When one impact of a neutral 25 eV Ar atom on bare Si(111), with adatoms and rest atoms (2×2) (incident along the normal, on a line that passes 1.28 Å from Si 1.3 Å below the top and 1.35 Å from Si 1.8 Å below the top, slab at 0 K) is calculated with r²SCAN (remark: not checked against measurements; not converged with the k-mesh; one trajectory, not a mean), the lasting energy change (of the relaxed slab and whatever left it, at rest, over the untouched slab and the free projectile) is 4.87 eV.